First-principles data

Within transition-state theory on r2SCAN+rVV10, H2O adsorbed on a full inhibitor layer of N,N-dimethylaniline (bound by PhNMe2 → C8H10N* + ½ H2; 1.9 per nm²) on clean Ru(0001) surface (1.57 nm² supercell, gas pressure 10 Pa) (remark: this method missed its lab check on layers' densities and losses) is found to have a common logarithm of the fraction of sites occupied by the intact molecule at equilibrium at 250 °C, disregarding reactions of -6.1.
Within r2SCAN+rVV10, the reaction F* + MoCl5 → Cl* + MoFCl4 on TiN(111), with a full layer of F in the places of the next N (0.93 nm² cell) (remark: not checked against measurements) is found to have an energy change of reaction from isolated reactants to adsorbed products of -1.29 eV, a ΔE, separated reactants → separated products of -0.14 eV and a desorption energy of the gaseous by-product of 1.15 eV.
The reaction [C8H18O3P]* + MoCl5 → Cl* + [C8H18O3P]MoCl4* at a full inhibitor layer of octylphosphonic acid (bound by OctPO3H2 → PC8H18O3* + ½ H2; 5.4 per nm²), less one molecule per cell, on clean W(110) surface (1.48 nm² supercell, gas pressure 10 Pa) was studied in transition-state theory on r2SCAN+rVV10 (remark: not checked against measurements; from a constrained structure, not a true saddle; the adsorbed precursor is ionized, so this holds only at about one per cell; the product can fall back, so it assumes a further step that takes 1 s; the reference layer relaxed to a lower form; with estimated vibrations), where its common logarithm of the net per-site reaction rate in s⁻¹ at 250 °C, competition from other reactions ignored equals 4.1, its common logarithm of the net per-site reaction rate in s⁻¹ at 400 °C, competition from other reactions ignored equals 3.8 and its common logarithm of the net per-site reaction rate in s⁻¹ at 550 °C, competition from other reactions ignored equals 0.9.
Within transition-state theory on rev-vdW-DF2//r2SCAN+rVV10, the reaction [C4H10O2Si]H* + Ru(EtCp)2 → [C4H10O2Si]Ru(EtCp)* + EtCpH (Ru(EtCp)2 = bis(ethylcyclopentadienyl)ruthenium) at a full inhibitor layer of butyltrihydroxysilane (bound by Si(nBu)(OH)3 + H* → SiC4H11O2* + H2O; 2.8 per nm²) on a-SiO2 with an OH site density of 4.1 sites/nm² (1.45 nm² supercell, gas pressure 10 Pa) (remark: not checked against measurements; one patch of a glass that a learned potential made; the slab has a lower form; with estimated vibrations) is found to have a common logarithm of the net per-site reaction rate in s⁻¹ at 150 °C, competition from other reactions ignored of -18.0, a common logarithm of the net per-site reaction rate in s⁻¹ at 250 °C, competition from other reactions ignored of -15.1 and a common logarithm of the net per-site reaction rate in s⁻¹ at 350 °C, competition from other reactions ignored of -13.1.
Within r2SCAN+rVV10, the reaction Ru(C5H5)Et(CO)2* + H2 → RuHEt(CO)2* + CpH on amorphous Si3N4 with 4.3 NH2 and 4.3 NH per nm², carrying the product of RuCpEt(CO)2 → RuC9H10O2* (with new covalent bonds) (in-plane cell area 1.16 nm²) (remark: its edge-sharing tetrahedra may be unusually reactive; one patch of a glass that a learned potential made; the reference surface relaxed to a lower form; the slab has a lower form) is found to have a Ru-H distance of the bond formed in the reaction, in the product geometry of 1.69 Å.
MoCl5 adsorbed on a full inhibitor layer of aniline (bound by aniline → C6H6N* + ½ H2; 3.9 per nm²) on clean Cu(100) surface (in-plane cell area 1.01 nm²) was studied in transition-state theory on r2SCAN+rVV10 (remark: not checked against measurements; it binds more strongly between the inhibitors; rates may be too high at low temperature; the adsorbed precursor is ionized, so this holds only at about one per cell; with estimated vibrations), where its activation energy of non-dissociative desorption at 400 °C (Arrhenius) equals 1.13 eV, its lg(A/s⁻¹) for desorption of the undissociated molecule, T = 400 °C equals 16.8, its 250 °C rate constant for desorption as the intact molecule, as log10(k/s⁻¹) equals 5.9, its 400 °C rate constant for desorption as the intact molecule, as log10(k/s⁻¹) equals 8.4 and its 550 °C rate constant for desorption as the intact molecule, as log10(k/s⁻¹) equals 9.9.
Within optB88-vdW//r2SCAN+rVV10, the reaction [C4H9S]* + InMe3 → Me* + [C4H9S]InMe2* (InMe3 = trimethylindium) at a full inhibitor layer of butanethiol (bound by BuSH → C4H9S* + ½ H2; 5.9 per nm²), less one molecule per cell, on bare Mo(110) (1.54 nm² cell) (remark: not checked against measurements; from a constrained structure, not a true saddle; the top may be a constrained point on the way into the layer) is found to have an E_TS − E(separated reactants) of 0.21 eV.
Within rev-vdW-DF2//r2SCAN+rVV10, the reaction RuCp2 → Ru(C5H5)* + C5H5* (RuCp2 = bis(cyclopentadienyl)ruthenium) on a-InGaZnO4 with an OH site density of 6.9 sites/nm² (in-plane cell area 1.16 nm²) (remark: not checked against measurements; one patch of a glass that a learned potential made; other bonds change too; the slab has a lower form) is found to have an energy change of reaction from isolated reactants to adsorbed products of 1.36 eV.
Within r2SCAN+rVV10, the reaction Mo(NMe2)4 → Mo(NMe2)3* + NMe2* (Mo(NMe2)4 = tetrakis(dimethylamido)molybdenum) on a-HfO2 with an OH site density of 6.7 sites/nm² (in-plane cell area 1.19 nm²) (remark: not checked against measurements; one patch of a glass that a learned potential made; other bonds change too) is found to have an energy of the adsorbed products relative to the separated reactants, with surface annealing of -0.34 eV.
Within rev-vdW-DF2//r2SCAN+rVV10, the reaction Ru(chd)(CO)3 → Ru(chd)(CO)2* + CO (Ru(chd)(CO)3 = tricarbonyl(1,3-cyclohexadiene)ruthenium) on model native oxide of W: a-WO3, 4.1 OH nm⁻² (in-plane cell area 1.46 nm²) (remark: not checked against measurements; one patch of a glass that a learned potential made) is found to have an energy change of reaction from isolated reactants to adsorbed products of 0.58 eV, a ΔE, separated reactants → separated products of 0.79 eV and a desorption energy of the gaseous by-product of 0.21 eV.
Within transition-state theory on r2SCAN+rVV10, the reaction F* + HfCl4 → Cl* + HfFCl3 on amorphous Al2O3 bearing 7.2 fluorine atoms per square nanometer (1.11 nm² supercell, gas pressure 10 Pa) (remark: this method missed its lab check on sticking probabilities; a higher saddle may lie on the way; a lower path may exist; includes a rearrangement of the surface; one patch of a glass that a learned potential made; other bonds change too; the product can fall back, so it assumes a further step that takes 1 s; the saddle may be that of another motion; the slab has a lower form) is found to have a common logarithm of the net per-site reaction rate in s⁻¹ at 150 °C, competition from other reactions ignored of 1.5, a common logarithm of the net per-site reaction rate in s⁻¹ at 350 °C, competition from other reactions ignored of 3.9 and a common logarithm of the net per-site reaction rate in s⁻¹ at 450 °C, competition from other reactions ignored of 3.6.
HfCl4 adsorbed on a full inhibitor layer of butanethiol (bound by BuSH → C4H9S* + ½ H2; 5.7 per nm²), less one molecule per cell, on clean Ir(111) surface (in-plane cell area 1.59 nm²) was studied in transition-state theory on r2SCAN+rVV10 (remark: not checked against measurements; with estimated vibrations), where its activation energy of non-dissociative desorption at 250 °C (Arrhenius) equals 1.00 eV, its lg(A/s⁻¹) for desorption of the undissociated molecule, T = 250 °C equals 17.3, its 150 °C rate constant for desorption as the intact molecule, as log10(k/s⁻¹) equals 5.4, its 250 °C rate constant for desorption as the intact molecule, as log10(k/s⁻¹) equals 7.7 and its 350 °C rate constant for desorption as the intact molecule, as log10(k/s⁻¹) equals 9.2.
Within HSE06-D3(BJ)//r2SCAN+rVV10, the reaction O-H* + Hf(NMe2)4 → O-Hf(NMe2)3* + HNMe2 (Hf(NMe2)4 = tetrakis(dimethylamido)hafnium) on Si0.5Ge0.5(100) with Si–Ge dimers each carrying OH on the Si and H on the Ge, the OH alternating sides along the row (in-plane cell area 1.22 nm²) (remark: not checked against measurements; one random arrangement of the alloy) is found to have an energy change of reaction from isolated reactants to adsorbed products of -2.34 eV, a ΔE, separated reactants → separated products of -1.63 eV and a desorption energy of the gaseous by-product of 0.71 eV.
The reaction Ru(dmbd)(CO)2* + H2 → Ru(dmbd)(CO)(H2)* + CO on amorphous MoO3 with 4.1 OH per nm² (a model of molybdenum's native oxide), carrying the product of Ru(dmbd)(CO)3 → Ru(dmbd)(CO)2* + CO (in-plane cell area 1.46 nm²) was studied in r2SCAN+rVV10 (remark: not checked against measurements; one patch of a glass that a learned potential made; the precursor's own reaction is doubtful), where its ΔE, separated reactants → separated products equals 1.30 eV.
The reaction Ru(tmm)(CO)3 → C7H5O3Ru* + H* (by C-H scission, and then H2O leaves to the gas; Ru(tmm)(CO)3 = tricarbonyl(trimethylenemethane)ruthenium) at a full inhibitor layer of ethanol (bound by EtOH + OH* → C2H5O* + H2O; 5.7 per nm²), less one molecule per cell, on w-CoO(0001) with a bridging OH density of 5.7 × 10¹⁴ cm⁻² (Co native oxide model) (1.40 nm² supercell, gas pressure 10 Pa) was studied in transition-state theory on r2SCAN+rVV10 (remark: not checked against measurements; from a constrained structure, not a true saddle; other bonds change too; the inhibitors move aside, over an unknown barrier; with estimated vibrations), where its common logarithm of the net per-site reaction rate in s⁻¹ at 150 °C, competition from other reactions ignored equals -21.0, its common logarithm of the net per-site reaction rate in s⁻¹ at 250 °C, competition from other reactions ignored equals -17.0 and its common logarithm of the net per-site reaction rate in s⁻¹ at 350 °C, competition from other reactions ignored equals -14.3.
Within ωB97M-V//r2SCAN+rVV10, the reaction N-H* + HfCp(NMe2)3 → N-Hf(C5H5)(NMe2)2* + HNMe2 (HfCp(NMe2)3 = (cyclopentadienyl)tris(dimethylamido)hafnium) on Si(100)-(2×1), with one NH2 and one H on each dimer, and every NH2 on the same side of the row (1.18 nm² cell) (remark: not checked against measurements) is found to have an energy change of reaction from isolated reactants to adsorbed products of -1.03 eV, a ΔE, separated reactants → separated products of -0.77 eV and a desorption energy of the gaseous by-product of 0.26 eV.